the surface reaction CH3CH(CH3)OH* → CH3C(CH3)OH* + H* over Rh(111) at a Me-amd coverage of 2.5 per nm² (1.57 nm² cell, Me-amd: N,N'-dimethylacetamidinate) was studied in RPBE//rev-vdW-DF2 (remark: any barrier to entering the layer is left out), where its E_TS relative to the gas-phase reactant equals 2.19 eV. HCOOH* → HCO* + OH* on Mo(321) precovered with 7.2 Cl atoms/nm² (1.11 nm² surface supercell) was studied in r²SCAN+rVV10//rev-vdW-DF2 (remark: the same calculation in rev-vdW-DF2 missed its lab check on clean surfaces' barriers; any barrier to entering the layer is left out), where its E_TS relative to the gas-phase reactant equals -0.87 eV. SiH(CH3)3(a) → Si(CH3)3(a) + H(a) on Ir(111) precovered with 1.9 hexafluoroacetylacetonato ligands/nm² (1.61 nm² cell, hfac: hexafluoroacetylacetonate) was studied in optB88-vdW//rev-vdW-DF2 (remark: the same calculation in rev-vdW-DF2 missed its lab check on clean surfaces' barriers; any barrier to entering the layer is left out), where its E_TS relative to the gas-phase reactant equals -0.66 eV. Within r²SCAN+rVV10//rev-vdW-DF2, the reaction Ru(C2H5)Cp(CO)2* → Ru(C2H5)(CO)2* + (Cp)* on Ru(10-15) precovered with 8.9 O per nm² (1.69 nm² surface supercell) (remark: the same calculation in rev-vdW-DF2 missed its lab check on clean surfaces' barriers; the layer has a lower arrangement that the search missed; the layer rearranges into a higher form than its reference, and a lower one may exist; the search may have missed a lower arrangement of the layer; DFT didn't follow the whole path) is found to have an E_TS relative to the gas-phase reactant of -0.50 eV.